Calculated properties

compound; system; method; minimum Mo-Si distance [Å]; shortest Mo-Mo contact [Å]; net atomic charge of the Mo solute from Bader analysis [e]; normal expansion relative to the clean grain boundary [Å]
Mo_Si at the (112)[1-10] STGB in C11b MoSi2; GB solute coverage = 1.22 atoms nm⁻²; r2SCAN meta-GGA; 2.39; 2.59; 0.36; 0.02